Compound	System	Method	Remark	Result
Ru_6 adsorbed on O-for-N substituted TiN(111) (the next N layer fully replaced by O)	best structure from the search, no reaction with the substrate	GGA-PBEsol	the same calculation in r2SCAN+rVV10 missed its lab check; rests on an intact structure that is metastable against reacting with the surface; an idealized termination	dissociation energy into adsorbed 4-atom and 2-atom clusters 5.19 eV
substitutional N at the O site in low-density amorphous InGaZnO$_4$ (ρ = 5.53 g/cm³)	O site with Ga–O = 1.87 Å and In–O = 2.11, 2.24, 2.42 Å before defect formation	DD-PBE0	a learned potential made the glass; not checked against measurements, and a related check on crystals missed; a single hole may be bound too weakly; one site in one model; includes a lasting rearrangement of the glass	donor ionization energy (+1/0) 0.68 eV; charge-state transition level (+1/0) referenced to the VBM 2.84 eV
wurtzite Al$_{0.86}$Sc$_{0.14}$N(0001) capacitor with short-circuited Pt(111) electrodes	single-domain ordered alloy film of 8 cation planes, less abundant cation in zigzag chains, atomically sharp contacts to fcc platinum strained to the film, first plane at the interface P points away from	r²SCAN+rVV10	not checked against measurements	DOS(E$_F$) of cation plane 7 0.0058 per eV per cation; DOS(E$_F$) of cation plane 8 0.013 per eV per cation
single gas-phase pair of neutral Kr and Rb atoms	positive sign corresponds to δ+ on Rb, lowest electronic state obtained	scalar-relativistic r²SCAN	-	electric dipole moment at an internuclear distance of 0.7 Å 0.44 D; electric dipole moment at an internuclear distance of 0.8 Å 0.43 D; electric dipole moment at an internuclear distance of 0.9 Å 0.37 D; electric dipole moment at an internuclear distance of 1 Å -0.10 D; electric dipole moment at an internuclear distance of 1.1 Å -0.02 D; electric dipole moment at an internuclear distance of 1.2 Å -0.02 D
amorphous In-Zn mixed oxide with a molar In-to-Zn ratio of 1:2	O atom (bonded to 3 In and 2 Zn; 3.44 Å from the defect) at interstitial H (charge +1; as a hydroxyl; nearest metals Zn at 2.3 Å, Zn at 2.4 Å, In at 2.4 Å, Zn at 2.4 Å and In at 2.8 Å)	LAK on r²SCAN geometries	such values missed their lab check; a learned potential made the glass	NQCC C_Q for ¹⁷O 2.15 MHz
SiMe3(NHSiMe3) adsorbed on Si(100)-(2×1), with one Cl on each dimer atom	intact molecule, surface coverage 0.85 nm^-2	r²SCAN+rVV10	not checked against measurements	E$_{ads}$ (negative for stable adsorption) -0.49 eV
cerium-doped tetragonal-phase ZrO$_2$ (P42/nmc), doping level 6.25% of cation sites	ε$_{xx}$ = ε$_{yy}$ = -2% referred to the polar phase's (001) plane, this phase's own lowest-energy orientation, one SQS realization, Zr$_{30}$Ce$_2$O$_{64}$	r²SCAN+rVV10	-	density (ρ) 6.309 g/cm³; effective phonon frequency of the polar modes 245 1/cm
bare Ru(0001)	reaction Ru(tmm)(CO)3 → Ru(tmm)(CO)2* + CO* (Ru(tmm)(CO)3 = tricarbonyl(trimethylenemethane)ruthenium) at a full inhibitor layer of benzenethiol (bound by PhSH → C6H5* + S* + ½ H2; 1.9 per nm²), 1.57 nm² cell	optB88-vdW//r²SCAN+rVV10	not checked against measurements; the inhibitors move aside, over an unknown barrier	ΔE, separated reactants → adsorbed products -1.41 eV